DFT results

At the GGA-PBEsol level, Ni$_4$AuCuSn$_2$ (#166) ((0001) biaxial strain, ε = +1.5%) shows a volume of 14 Å^3/atom.
At the PET-OMAD-S (machine-learned potential) level, Tl$_3$Br$_2$I (#187) (uniaxial [0001] strain of +1%) shows a volume of 37 Å^3/atom.